{"formula": "AgCdGaTe3", "sg": "Cm", "xc": "Boltzmann equation in r2SCAN+rVV10", "Wigner coherence term as a fraction of the total lattice thermal conductivity at 300 K (r2SCAN, Boltzmann transport) [%]": 4.00, "highest-to-lowest directional ratio of lattice thermal conductivity κ_l at 300 K obtained by solving the BTE with r2SCAN force constants": 1.32, "r2SCAN BTE phonon thermal conductivity κ_ph in the direction of poorest heat conduction at 300 K [W/m-K]": 1.42, "mean phonon Γ/ω at 300 K (r2SCAN BTE) [%]": 3.40, "orientation-averaged phonon thermal conductivity at 300 K from r²SCAN Boltzmann transport calculations [W/m-K]": 1.60}
{"formula": "wurtzite magnesium telluride", "xc": "Boltzmann equation in r2SCAN+rVV10", "Wigner coherence term as a fraction of the total lattice thermal conductivity at 300 K (r2SCAN, Boltzmann transport) [%]": 0.24, "highest-to-lowest directional ratio of lattice thermal conductivity κ_l at 300 K obtained by solving the BTE with r2SCAN force constants": 1.20, "r2SCAN BTE phonon thermal conductivity κ_ph in the direction of poorest heat conduction at 300 K [W/m-K]": 12.58, "mean phonon Γ/ω at 300 K (r2SCAN BTE) [%]": 0.92, "orientation-averaged phonon thermal conductivity at 300 K from r²SCAN Boltzmann transport calculations [W/m-K]": 13.44}
{"formula": "rhombohedral C60 polymer (C)", "sg": "R-3m", "xc": "Boltzmann equation in r2SCAN+rVV10", "Wigner coherence term as a fraction of the total lattice thermal conductivity at 300 K (r2SCAN, Boltzmann transport) [%]": 0.00, "mean phonon Γ/ω at 300 K (r2SCAN BTE) [%]": 0.10, "direction-averaged lattice thermal conductivity κ_L at 300 K from dispersion-corrected r2SCAN [W/m-K]": 143.4, "experiment": "C (diamond, Fd-3m): thermal conductivity = 2000 W/(m K) (293 K)"}
{"formula": "cesium dititanate (Cs2Ti2O5)", "sg": "#12", "xc": "Boltzmann equation in r2SCAN", "Wigner coherence term as a fraction of the total lattice thermal conductivity at 300 K (r2SCAN, Boltzmann transport) [%]": 9.36, "highest-to-lowest directional ratio of lattice thermal conductivity κ_l at 300 K obtained by solving the BTE with r2SCAN force constants": 2.63, "r2SCAN BTE phonon thermal conductivity κ_ph in the direction of poorest heat conduction at 300 K [W/m-K]": 1.31, "mean phonon Γ/ω at 300 K (r2SCAN BTE) [%]": 3.25, "Tr(κ_L)/3 (r2SCAN, T = 300 K) [W/m-K]": 2.52}
{"formula": "ordered Ga0.5Al0.5Sb", "sg": "#160", "xc": "Boltzmann equation in r2SCAN", "Wigner coherence term as a fraction of the total lattice thermal conductivity at 300 K (r2SCAN, Boltzmann transport) [%]": 0.12, "highest-to-lowest directional ratio of lattice thermal conductivity κ_l at 300 K obtained by solving the BTE with r2SCAN force constants": 1.09, "r2SCAN BTE phonon thermal conductivity κ_ph in the direction of poorest heat conduction at 300 K [W/m-K]": 38.54, "mean phonon Γ/ω at 300 K (r2SCAN BTE) [%]": 0.38, "Tr(κ_L)/3 (r2SCAN, T = 300 K) [W/m-K]": 40.8}
{"formula": "chalcopyrite ZnGeSb2", "sg": "#122", "xc": "Boltzmann equation in r2SCAN+rVV10", "Wigner coherence term as a fraction of the total lattice thermal conductivity at 300 K (r2SCAN, Boltzmann transport) [%]": 0.84, "highest-to-lowest directional ratio of lattice thermal conductivity κ_l at 300 K obtained by solving the BTE with r2SCAN force constants": 1.04, "r2SCAN BTE phonon thermal conductivity κ_ph in the direction of poorest heat conduction at 300 K [W/m-K]": 16.29, "mean phonon Γ/ω at 300 K (r2SCAN BTE) [%]": 0.63, "orientation-averaged phonon thermal conductivity at 300 K from r²SCAN Boltzmann transport calculations [W/m-K]": 16.76}
{"formula": "ZrAg2Cs2Se4", "sg": "#21", "xc": "Boltzmann equation in r2SCAN+rVV10", "Wigner coherence term as a fraction of the total lattice thermal conductivity at 300 K (r2SCAN, Boltzmann transport) [%]": 10.21, "highest-to-lowest directional ratio of lattice thermal conductivity κ_l at 300 K obtained by solving the BTE with r2SCAN force constants": 1.50, "r2SCAN BTE phonon thermal conductivity κ_ph in the direction of poorest heat conduction at 300 K [W/m-K]": 0.54, "mean phonon Γ/ω at 300 K (r2SCAN BTE) [%]": 3.99, "direction-averaged lattice thermal conductivity κ_L at 300 K from dispersion-corrected r2SCAN [W/m-K]": 0.696}
{"formula": "lithium metagermanate (Li2GeO3)", "sg": "#36", "xc": "Boltzmann equation in r2SCAN", "Wigner coherence term as a fraction of the total lattice thermal conductivity at 300 K (r2SCAN, Boltzmann transport) [%]": 2.65, "highest-to-lowest directional ratio of lattice thermal conductivity κ_l at 300 K obtained by solving the BTE with r2SCAN force constants": 1.74, "r2SCAN BTE phonon thermal conductivity κ_ph in the direction of poorest heat conduction at 300 K [W/m-K]": 9.86, "mean phonon Γ/ω at 300 K (r2SCAN BTE) [%]": 1.45, "Tr(κ_L)/3 (r2SCAN, T = 300 K) [W/m-K]": 13.0}
{"formula": "magnesium sulfide (MgS)", "sg": "#216", "xc": "Boltzmann equation in r2SCAN", "Wigner coherence term as a fraction of the total lattice thermal conductivity at 300 K (r2SCAN, Boltzmann transport) [%]": 0.45, "highest-to-lowest directional ratio of lattice thermal conductivity κ_l at 300 K obtained by solving the BTE with r2SCAN force constants": 1.00, "lowest directional κ_L at 300 K (r2SCAN) [W/m-K]": 43.4, "mean phonon Γ/ω at 300 K (r2SCAN BTE) [%]": 0.63, "orientation-averaged phonon thermal conductivity at 300 K from r²SCAN Boltzmann transport calculations [W/m-K]": 43.36}
{"formula": "zircon-type ZrSiO4", "xc": "Boltzmann equation in r2SCAN", "Wigner coherence term as a fraction of the total lattice thermal conductivity at 300 K (r2SCAN, Boltzmann transport) [%]": 1.66, "highest-to-lowest directional ratio of lattice thermal conductivity κ_l at 300 K obtained by solving the BTE with r2SCAN force constants": 1.20, "r2SCAN BTE phonon thermal conductivity κ_ph in the direction of poorest heat conduction at 300 K [W/m-K]": 20.20, "mean fractional phonon linewidth ⟨Γ/ω⟩ at T = 300 K from r²SCAN [%]": 0.9, "Tr(κ_L)/3 (r2SCAN, T = 300 K) [W/m-K]": 21.52, "experiment": "thermal conductivity = 5.02 W/(m K) (zircon, ceramic, 298 K)"}
{"formula": "pyrite-type MgSe2", "xc": "Boltzmann equation in r2SCAN+rVV10", "Wigner coherence term as a fraction of the total lattice thermal conductivity at 300 K (r2SCAN, Boltzmann transport) [%]": 1.83, "highest-to-lowest directional ratio of lattice thermal conductivity κ_l at 300 K obtained by solving the BTE with r2SCAN force constants": 1.00, "r2SCAN BTE phonon thermal conductivity κ_ph in the direction of poorest heat conduction at 300 K [W/m-K]": 7.39, "average frequency-normalised phonon broadening at 300 K from r2SCAN including dispersion interactions [%]": 1.1, "orientation-averaged phonon thermal conductivity at 300 K from r²SCAN Boltzmann transport calculations [W/m-K]": 7.39}
{"formula": "chalcopyrite magnesium silicon arsenide", "xc": "Boltzmann equation in r2SCAN", "Wigner coherence term as a fraction of the total lattice thermal conductivity at 300 K (r2SCAN, Boltzmann transport) [%]": 0.61, "highest-to-lowest directional ratio of lattice thermal conductivity κ_l at 300 K obtained by solving the BTE with r2SCAN force constants": 1.02, "r2SCAN BTE phonon thermal conductivity κ_ph in the direction of poorest heat conduction at 300 K [W/m-K]": 20.92, "mean fractional phonon linewidth ⟨Γ/ω⟩ at T = 300 K from r²SCAN [%]": 0.5, "Tr(κ_L)/3 (r2SCAN, T = 300 K) [W/m-K]": 21.06}